Calculated properties

Q: What does DFT-HSE06 give for a complex of substitutional Ca on the Hf site and substitutional F on the O site in monoclinic HfO2 (charge 0, spin 1/2, on the O site with 3 Hf at a mean 2.08 Å, about C1 symmetry, nucleus: Ca with 1 F at 2.23 Å and 6 O at 2.25 to 2.38 Å, part of the defect, 2.35 Å from the atom with the most spin) (remark: this charge is never the stable one)?
A: The atomic spin population (Voronoi partitioning) is 0.015 electrons, the s-orbital spin population in the atom's PAW sphere is 0.004 electrons, the l = 1 component of the spin population in the atom's PAW sphere is 0.004 electrons and the d-orbital spin population in the atom's PAW sphere is 0.006 electrons.

Q: What does HSE06 (relaxed in HSE06) + transition-state theory with r2SCAN prefactors give for amorphous InGaZnO4 (quenching rate = 3 K/ps) with one O atom replaced by Cl (mean value over the sites) (remark: a learned potential made the glass; not checked against measurements; a lower hop is often missed; one hop doesn't show how mobile it is)?
A: The log10 k_hop for Cl relocating by its lowest-barrier hop, k in s⁻¹, q = +1, 100 °C is -16.1, the log10 k_hop for Cl relocating by its lowest-barrier hop, k in s⁻¹, q = +1, 250 °C is -7.7 and the log10 k_hop for Cl relocating by its lowest-barrier hop, k in s⁻¹, q = +1, 400 °C is -3.0.

Q: What does r2SCAN+rVV10 + transition-state theory with a kT/h prefactor give for an ordinary Si–O bond near the interface between the SiO2 film and the polar surfaces of 4H-SiC (model no. 3) (0.2 Å into the amorphous SiO2 from interface 1, the Si face, (0001), of 4H-SiC against SiO2, total charge 0, reaction: Si-O + H2 → Si-H + H-O) (remark: one path at one site in one model; not checked against measurements)?
A: The log10 of the zero-point-energy-corrected forward reaction frequency in Hz (s⁻¹) at 125 °C is -13.7, the log10 of the zero-point-energy-corrected forward reaction frequency in Hz (s⁻¹) at 400 °C is -2.6, the log10 of the reverse-reaction rate per second with zero-point vibrational energy correction, 125 °C is -8.4 and the log10 of the reverse-reaction rate per second with zero-point vibrational energy correction, 400 °C is 0.5.

Q: What does DFT-r2SCAN give for an extra C atom in amorphous W36Si14N50 (in one cell, at the most stable site, with nearby atoms Si 1.88, W 2.07, W 2.16, W 2.16, W 2.26 Å away, without zero-point energy) (remark: not checked against measurements; a cell of the glass isn't fully settled; a most stable site has a host atom moved to another place, and a lower one may have been missed; a learned potential made the glass)?
A: The E_sol per atom at the most stable site, diamond reference is -0.35 eV.

Task: estimate the DFT-PBEsol result for O diffusion along the coincidence interface of Ir(111) with N-terminated wurtzite AlN(000-1) (domain-matched at 4:3 surface unit cells, 30° twist, AlN carrying strains of 1% and 1%) (remark: the same calculation in r2SCAN missed its lab check; an idealized interface; metastable, as the host can rebuild around the defect).
Answer: energy of the O interstitial relative to the lowest-energy O configuration there 0.00 eV

Q: What does r2SCAN+rVV10 give for the etch step (*Ge)2(*GeH)Ge(SH) + HBr(g) → (*Ge)2GeBr(SH) + *GeH2 (HBr breaking the Ge-Ge dimer bond) on Ge(100)-(2×1) with one SH and one H on each dimer, all SH on the same side of the dimer row (site Ge with starting Ge–S and Ge–Ge distances of 2.26 and 2.45, 2.46, 2.50 Å, cell 1.28 nm²) (remark: not checked against measurements)?
A: The binding energy of the reactant on the surface before reaction (negative if bound) is -0.36 eV, the reaction energy relative to the separated reactants is -0.08 eV and the minimum ΔE_rxn over the sites sampled (separated reactants → product) is -0.52 eV.

Task: estimate the rev-vdW-DF2 result for the band of the In-O stretch of O bonded to Hf and In (one mode per cell) at the reacting site after the step Hf-O-H* + InMe3 → Hf-O-InMe2* + CH4 (earlier: HfCl4 binds at O-H and loses Cl as HCl, then H2O replaces the grafted group's Cl with OH, releasing HCl (three times)) on hydroxylated α-cristobalite SiO2(101) (single silanols, 4.9 OH/nm²) (computational cell 1.6 nm² in area) (remark: such values missed their lab check in r2SCAN+rVV10; the product may have lower forms; less sure, as it couples to atoms that were held).
Answer: wave number (harmonic) 431 cm^-1

Q: What does rev-vdW-DF2 give for the reaction Ti(CH3)2Cp2* + H* → Ti(CH3)2(Cp)* + CpH* on Si-terminated C54-TiSi2(111) precovered with 13.2 H per nm² (slab area 1.82 × 10⁻¹⁴ cm² per cell) (remark: this method missed its lab check on clean surfaces' barriers; the surface itself rearranges; the layer rearranges into a lower form than its reference; the layer has a lower arrangement that the search missed; the search may have missed a lower arrangement of the layer; may include a further rebuilding of the surface; only an estimate, as no saddle converged)?
A: The transition-state energy relative to the separately adsorbed reactants is 1.66 eV.

Q: What does DFT-HSE06 give for Mn on Hf's site in HfZrO4 [Pc] (polar orthorhombic phase, Hf and Zr in alternate (001) planes, charge -2, spin 5/2, about C1 symmetry, nucleus: O with 1 Hf at 2.08 Å, 2 Zr at 2.11 to 2.20 Å and 1 Mn at 2.34 Å, 2.34 Å from the atom with the most spin)?
A: The l = 1 component of the spin population in the atom's PAW sphere is 0.018 electrons.

Task: estimate the optB88-vdW//rev-vdW-DF2 result for the reaction Hf(NH3)CpCl* → Hf(NH3)(Cp)* + Cl* on Hf/N-terminated HfN(100) (remark: the same calculation in rev-vdW-DF2 missed its lab check).
Answer: activation barrier relative to the adsorbed reactant 0.47 eV

Task: estimate the r2SCAN+rVV10 result for the reaction CH3* → CH2* + H* (decomposition of an adsorbed fragment; the group's H moves to a surface Si atom that is bonded to its site, and its C atom bonds to a surface Si atom that is bonded to its site) at neighbouring atoms of two dimers in one row (Si-CH3 and Si-H) on otherwise clean Si(001)-2×1 (simulation box cross-sectional area: 2.36 nm2) (remark: this method missed its lab check on barriers; a state with two lone dangling bonds may have a lower, spin-polarized form).
Answer: activation energy 1.94 eV and activation energy of the backward reaction 1.74 eV

Q: What does HISS give for a complex of one oxygen vacancy and one added nitrogen atom near the boundary between an amorphous Al2O3 film and bixbyite-phase In2O3(001) (4.7 Å deep in bixbyite-phase In2O3, relative to interface 1) (remark: one site in one model; the passivant doesn't stay bonded at the defect; the defect moves or rebonds away from this site; includes a wider rearrangement of the stack; the same calculation in HSE06 missed its lab check)?
A: The position of the +5/+4 defect level above the bixbyite In2O3 valence band maximum is 0.07 eV.